According to LC-ωPBE-D3(BJ)/SMD//B3LYP-D4, the GeH(GeH₃)₂-GeH₃/H2O etch reaction (germanium cluster model, Ge-Ge bond breaking, NH₃-assisted, aqueous) (adduct-free direct pathway, 1 M etchant, 3 added explicit waters) (remark: this method missed its lab check; ωB97M-V's barriers for Ge and SiGe are far above those from measured etch rates) has a maximum Gibbs energy rise from the reactants or any minimum to a later transition state at 25 °C of 147.9 kJ/mol and a per-bond log10 TST rate (rate in s⁻¹) for 1 M etchant at T = 25 °C of -13.1. At the r2SCAN-D4/SMD//B3LYP-D4 level, Sc–O bond cleavage in Sc(OH)₂(H₂O)-OSc(OH)₂(H₂O) (a cluster model of Sc₂O₃) by HF₂⁻ in aqueous solution (3 extra explicit H2O, [etchant] = 1 M, incoming ligand coordinates to the metal first) (remark: this method missed its lab check; the metal has fewer neighbors than in many solids, so may react far more easily than its film; the metal may hold too few waters; ωB97M-V's barriers on metals are below measured ones; forms with a further bridge, which can be much lower, were left out) shows a maximum Gibbs energy rise from the reactants or any minimum to a later transition state at 25 °C of 50.7 kJ/mol and a per-bond log10 TST rate (rate in s⁻¹) for 1 M etchant at T = 25 °C of 3.9.